When Ag3PO3 (space group #161) is calculated with r²SCAN+D4, the V/N is 13 A^3/atom.
When Pt2BiSbSe2 (space group #6) is calculated with PET-MAD-S 1.6 (machine-learned potential), the V/N is 23 A^3/atom.
We ran r²SCAN on AlTiTaO6 (space group #102) and found that its V/N is 10 A^3/atom.
We ran r²SCAN+rVV10 on SrGe2I5Br (space group #8) and found that its V/N is 38 A^3/atom.
We ran PET-MAD-S 1.6 (machine-learned potential) on Ag4Zn4In3Ga (space group #156) and found that its V/N is 18 A^3/atom.
When Hf2Zr3N5 (space group #139) is calculated with r²SCAN, the V/N is 12 A^3/atom.
When SrCuMnTe3 (space group #11) is calculated with r²SCAN, the V/N is 28 A^3/atom.
When MgHf4TiNi6 (space group Imm2) is calculated with MACE-MPA-0 (machine-learned potential), the V/N is 16 A^3/atom.
We ran PET-OMAD-S+D3(BJ) (machine-learned potential) on AuAlClBr3 (space group P1) and found that its V/N is 28 A^3/atom.
We ran GGA-PBEsol on Ta2TiCr3P3 (space group Amm2) and found that its V/N is 13 A^3/atom.
When Ba3RaTe4 (space group #221) is calculated with GGA-PBEsol, the V/N is 43 A^3/atom.
We ran HSE on La2AsTe (space group Pmmn) and found that its V/N is 32 A^3/atom.